formula  case  method  remark  surface energy (mean of both faces) [J/m2]  energy relative to the bulk monoclinic (P21/c) phase [meV per cation]  magnitude of the difference between its faces' vacuum levels [eV]
substrate-free ZrO$_2$ film 3 cation layers thick, cut parallel to the ($\bar{1}$11) plane of the monoclinic P21/c crystal  pristine surface  HSE06 on r2SCAN+rVV10 geometries  not checked against measurements  1.04  482.5  0.00
a free-standing (-101) film of 5 cation layers cut from monoclinic (P21/c) HfO2  bare  LDA on r2SCAN+rVV10 geometries  not checked against measurements  1.72  744.1  0.00